DFT results

formula; symmetry; system; theory; remark; result
PtNiSi; P3m1, trigonal; +3.6% uniaxial strain along [1-100]; vdW-DF-C09; doubtful: it relaxed to a cell whose proportions differ from the given one's by over 8%; volume 13.2 Å³/atom
In4SnSb; P4mm; -; PBEsol; -; "density of states within about 0.2 eV of the Fermi level 0.469 states/eV per atom; Drude plasma energy (mean over directions) 6.724 eV; Drude plasma energy (in the basal plane) 7.184 eV; Drude plasma energy (along c) 5.696 eV; resistivity times mean free path, ρλ (mean over directions) 11.18 10⁻¹⁶ Ω m²; resistivity times mean free path, ρλ (in the basal plane) 10.00 10⁻¹⁶ Ω m²"
Heusler VNi2Al; -; -; r2SCAN; -; energy of formation -0.41 eV/atom
ordered Sn0.375Si0.125Ge0.5; Cm, monoclinic; at 2 GPa; GFN1-xTB (tight binding); without LO-TO splitting; top optical phonon 318 cm-1
LiMg2Ir3Ni3Ga3; Imm2; -; BEEF-vdW; -; volume 13.5 Å³/atom
AlGa3N3Sb; Cm, monoclinic; -; PBEsol; -; lowest optical phonon at the zone centre (negative if imaginary) 63.38 cm⁻¹
Y3ZnAl3Si2; P-62m, hexagonal; -; r2SCAN; -; "density 4.428 g/cm³; mean distance to the nearest neighbour 2.734 Å; lattice constant a 7.000 Å; lattice constant c 4.146 Å; mean distance from the Zn site to its 9 nearest neighbours 2.731 Å"
calcium thiosilicate (Ca2SiS4); Ama2, orthorhombic; -; PBEsol; -; "mean electronic relative permittivity 5.346; long-wavelength refractive index (mean over directions) 2.312"
Li2GeSe3; Imm2; -; PBEsol; -; volume 23.2 Å³/atom
TaRe2S5Se; P3m1; -; rVV10; -; "density 7.591 g/cm³; mean distance to the nearest neighbour 2.461 Å; lattice constant a 3.342 Å; lattice constant c 17.92 Å; mean distance from the Re site to its 6 nearest neighbours 2.458 Å"
Ga5N3P2; R3m, rhombohedral; -; AM05; doubtful: it includes the strain energy of another functional's geometry; energy of formation -0.33 eV/atom
ordered AlP0.2As0.8; I-4, tetragonal; -; GFN1-xTB (tight binding); -; "shear modulus (Hill average) 30.12 GPa; Young's modulus (Hill average) 78.74 GPa; elastic constant C11 101.1 GPa; elastic constant C12 47.42 GPa; elastic constant C13 55.36 GPa; elastic constant C33 93.59 GPa"